Within DFT-HSE06, PdSrSi$_3$(100) [I4mm] (d$_{slab}$ = 8.5 Å) is found to have a work function of 3.9 eV.
Within DFT-r2SCAN, MoNbTi$_2$C$_4$(11$\bar{2}$0) [R$\bar{3}$m] (d$_{slab}$ = 4.6 Å) is found to have a work function of 4.0 eV.
Within vdW-DF-C09, the (110) surface of AgCuAu2Sn2 [Cmme] (8.0 Å film) is found to have a work function of 4.6 eV.
The (10-10) surface of Ti6In2O [P-3m1] (5.1 Å film) was studied in DFT-PBEsol, where its work function equals 4.2 eV.
Within DFT-PBEsol, a (10$\bar{1}$0)-oriented film of Pt$_2$Fe (~13 Å thick, outermost Fe replaced by Cr) is found to have a work function of 5.2 eV.
Within DFT-HSE06, Pt$_4$BaB$_4$(001) [I4/m] (d$_{slab}$ = 5.3 Å) is found to have a work function of 4.1 eV.
Within BEEF-vdW, Al$_4$Ni$_2$NbTa(010) [Cm] (d$_{slab}$ = 5.6 Å) is found to have a work function of 4.5 eV.
The (100) surface of Ti2Bi [I4/mmm] (4.1 Å film) was studied in DFT-r2SCAN (remark: doubtful: the cells may differ in a second way, such as a distortion that only some of them made, so their differences needn't come from the stated change), where its work function equals 3.8 eV.
Within DFT-r2SCAN, CuRu$_4$Zr$_5$(110) [P4/mmm] (d$_{slab}$ = 6.8 Å) is found to have a work function of 4.2 eV.
Ga$_2$Ir$_2$LaSr(11$\bar{2}$0) [P$\bar{3}$m1] (d$_{slab}$ = 4.3 Å) was studied in r²SCAN+rVV10+SOC, where its work function equals 3.1 eV.
As substituting for Se in a sheet of GeSSe (12.5% As) was studied in DFT-PBEsol (remark: doubtful), where its work function equals 4.1 eV.
Within r²SCAN+SOC, Sn$_2$Au(001) [C2/c] (d$_{slab}$ = 10.7 Å) is found to have a work function of 4.4 eV.